crystal  case  theory  remark  CBM weight on layer 1 from the bottom [%]  CBM weight on layer 2 from the bottom [%]  CBM weight on layer 3 from the bottom [%]  CBM weight on layer 4 from the bottom [%]
a 4-layer stack of GaS in AbbA CaaC AccA CbbC stacking  sites lettered from the bottom, anions in capitals  rev-vdW-DF2 with spin-orbit coupling  not checked against measurements  19  31  31  19